First-principles data

- Ru2Al3 in I4/mmm, Ru vacancy: r²SCAN relaxation volume in a 125-site supercell -1.3 Å³
- silicon (Si), N_{i}-O_{i} associate, ground-state configuration in each charge state: HSE06 defect relaxation volume in charge state -1 at EF = E_VBM 11.9 Å³, relaxation volume in charge state -1 with the Fermi level at the conduction band minimum 14.7 Å³, minimum dE_f/dε over defect orientations for biaxial tensile strain in the (001) plane, q = -1, EF at the VBM -183 meV/%, largest (most positive) strain derivative of the formation energy among defect orientations, (001) biaxial tension, charge state -1, Fermi level at the valence band maximum 91 meV/%, lowest slope of formation energy vs. tensile strain among defect orientations, uniaxial stress along [110], charge -1, Fermi level at the valence band maximum -146 meV/%, max ∂E_form/∂ε for [110] uniaxial stress, tension positive, maximum taken over orientations, charge state q = -1, εF = VBM 66 meV/%
- molybdenum disilicide (MoSi2) in #139, point defect Nb_{Si}: r²SCAN relaxation volume in a 225-site supercell 9.1 Å³, shortest defect–Mo distance 2.64 Å, Bader charge of the Nb defect atom 1.01 e
- monoclinic hafnium oxide, point defect Fe_{i}, most stable configuration on the diffusion path: HSE06 (remark: a rival form or path lies close; not checked against measurements) defect relaxation volume in charge state +3 at EF = E_VBM 7.8 Å³, relaxation volume in charge state +3 with the Fermi level at the conduction band minimum 8.0 Å³